Q: What does r2SCAN on HSE06 geometries give for In on Sn's site next to In on Sn's site in rutile SnO2 (P42/mnm) (charge +1, spin 3/2, about C1 symmetry) (remark: a lower, rearranged state exists; a state with opposed spins is lower; the ground state is unsure)?
A: The net spin on all the In atoms is -0.02 electrons, the net spin on all the O atoms is 3.08 electrons and the net spin on all the Sn atoms is -0.06 electrons.

Q: What does DD-PBE0 on HSE06 geometries give for Mo on In's site next to interstitial O in bixbyite In2O3 (Ia-3) (charge 0, spin 1/2, on the In site with 6 O at a mean 2.19 Å, about C1 symmetry)?
A: The net spin on all the In atoms is 0.04 electrons, the net spin on all the Mo atoms is 0.83 electrons and the net spin on all the O atoms is 0.13 electrons.